Q: What does PBEsol on HSE06 geometries give for Ti on Al's site next to Zr on Al's site in wurtzite AlN (space group P63mc) (charge +1, spin 1/2, about Cs symmetry, nucleus: Ti with 4 N at 1.94 to 2.07 Å, part of the defect and with the most spin) (remark: transition-metal guests' couplings missed their lab check; the orbital term is left out, and may be large)?
A: The ⁴⁷Ti anisotropic hyperfine coupling b (A∥ = a + 2b) is 11.3 MHz.

Q: What does PBEsol on HSE06 geometries give for N on O's site next to N on O's site in anatase TiO2 (space group I41/amd) (charge +1, spin 1/2, about Cs symmetry, nucleus: Ti with 4 O at 1.84 to 1.93 Å and 2 N at 1.90 to 2.23 Å, 2.23 Å from the atom with the most spin) (remark: hardly checked against measurements for such a metal; this charge is never the stable one; the orbital term is left out, and may be large)?
A: The ⁴⁷Ti anisotropic hyperfine coupling b (A∥ = a + 2b) is 0.53 MHz.

Q: What does DD-PBE0 on HSE06 geometries give for Si on Hf's site next to Ti on Hf's site in monoclinic HfO2 (space group P21/c) (charge -1, spin 1/2, about C1 symmetry, nucleus: Ti with 7 O at 2.01 to 2.33 Å and 1 Si at 2.83 Å, part of the defect and with the most spin) (remark: transition-metal guests' couplings missed their lab check; the orbital term is left out, and may be large)?
A: The ⁴⁷Ti anisotropic hyperfine coupling b (A∥ = a + 2b) is 16.3 MHz.